Calculated properties

Task: estimate the DFT (r2SCAN) result for Mg2Cu2Ga (Immm).
Answer: EFG tensor eigenvalue V_zz for Mg -0.57 ×10²¹ V/m², EFG asymmetry parameter η at the Mg site 0.83, absolute value of eQV_zz/h at the magnesium nucleus 2.74 MHz, highest NQR transition frequency for Mg 0.745 MHz, EFG tensor eigenvalue V_zz for Cu 5.01 ×10²¹ V/m² and EFG asymmetry parameter η at the Cu site 0.88

Q: What does DFT (r2SCAN) give for Ti2Rh6H (Fm-3m)?
A: The reflectivity for light of wavelength 450 nm is 73 %, the reflectivity for light of wavelength 550 nm is 65 %, the reflectivity for light of wavelength 633 nm is 68 % and the reflectivity for light of wavelength 650 nm is 68 %.

Q: What does DFT (r2SCAN) give for Cu2Se3 (Fdd2)?
A: The ε_2^inter(0.5 eV) is 38, the ε_2^inter(0.75 eV) is 14, the ε_2^inter(1 eV) is 15, the ε_2^inter(1.25 eV) is 9.3, the ε_2^inter(1.5 eV) is 9.2 and the ε_2^inter(2 eV) is 14.

Q: What does DFT (r2SCAN) give for La2RhIrIn4 (Amm2)?
A: The plasma frequency is 3.59 eV, the Fermi-surface rms average of v_F is 5.23 ×10⁵ m/s, the ρλ is 20.8 ×10⁻¹⁶ Ω m², the ω_p,min is 3.40 eV, the ħω_p (max) is 3.73 eV and the ρ_0λ along the best axis is 18.7 ×10⁻¹⁶ Ω m².

Q: What does DFT (r2SCAN) give for Mg2Ag3Ga2 (C2/m)?
A: The volume-normalized absorption cross section of a small nanosphere in water (400–700 nm) is 12 μm²/μm³ and the volume-normalized absorption cross section of a small nanosphere in water (700–1350 nm) is 4.8 μm²/μm³.

Task: estimate the DFT (r2SCAN) result for LaPdAgGe2 (I-4m2).
Answer: ε_2^inter(0.5 eV) 18, ε_2^inter(0.75 eV) 23, ε_2^inter(1 eV) 20, ε_2^inter(1.25 eV) 13, ε_2^inter(1.5 eV) 12 and ε_2^inter(2 eV) 13

Task: estimate the r2SCAN+rVV10 result for KPdPS4 (P42/mnm).
Answer: shear modulus μ 7.3 GPa, modulus of elasticity in tension 19.4 GPa, Poisson ratio 0.34, volumetric mass density 2.65 g cm⁻³, modulus of hydrostatic compression 18.0 GPa and A^U 5.7

Q: What does r2SCAN+rVV10 give for La2MgCoSb (P4/mmm)?
A: The n(La 5d) per atom summed over filled states is 2.4, the occupied La 5d band centre relative to E_F is -2.21 eV, the n(La 4f) per atom summed over filled states is 0.3, the occupied La 4f band centre relative to E_F is -1.30 eV, the n(Co 3d) per atom summed over filled states is 8.0 and the occupied Co 3d band centre relative to E_F is -1.83 eV.

Q: What does r2SCAN+rVV10 give for ordered Na2Se0.8S0.2 (I4/m)?
A: The electron DOS mass m_de is 0.27 m0, the conduction band effective density of states N_c at room temperature is 3.5e+18 per cm³, the splitting between the lowest and second-lowest conduction bands is 1.84 eV, the hole effective mass is 2.9 m0, the density of states effective mass of holes is 10 m0 and the VB effective density of states at room temperature is 8.2e+20 per cm³.

Q: What does DFT (r2SCAN) give for Sc3AlC4 (Immm)?
A: The shear modulus μ is 136 GPa, the modulus of elasticity in tension is 323 GPa, the Poisson ratio is 0.19, the volumetric mass density is 3.77 g cm⁻³, the modulus of hydrostatic compression is 171 GPa and the A^U is 0.20.

Q: What does DFT (r2SCAN) give for europium iron arsenide (I4/mmm)?
A: The ε_2^inter(0.5 eV) is 23, the ε_2^inter(0.75 eV) is 19, the ε_2^inter(1 eV) is 13, the ε_2^inter(1.25 eV) is 16, the ε_2^inter(1.5 eV) is 24 and the ε_2^inter(2 eV) is 19.

Task: estimate the DFT (r2SCAN) result for ScCo3Ru3P4 (P-6m2).
Answer: log-log slope of magnetic moment versus volume 4.41 and modulus of hydrostatic compression 229 GPa

Task: estimate the r2SCAN shifted to the HSE06 gap result for ErPaV2O8 (I-4).
Answer: static refractive index n(0) 2.38, electronic contribution to the dielectric constant 5.68, refractive index n (λ = 589 nm) 2.70, double refraction at long wavelengths 0.013, optical anisotropy Δn (589 nm) 0.126 and optical absorption edge at 1 μm⁻¹ (direct transitions only) 2.37 eV

Task: estimate the DFT (r2SCAN) result for RhPd2Al3 (P-3m1).
Answer: ρλ along the worst axis 8.78 ×10⁻¹⁶ Ω m²

Task: estimate the DFT (r2SCAN) result for Na4AgCl5 (Immm).
Answer: hole effective mass along b 0.54 m0 and hole effective mass along the a axis 28 m0

Task: estimate the r2SCAN+rVV10 result for C16H18OS (P-1).
Answer: n(S 3p) per atom summed over filled states 4.0 and centre of gravity of the occupied S 3p states with respect to the top of the valence band -2.48 eV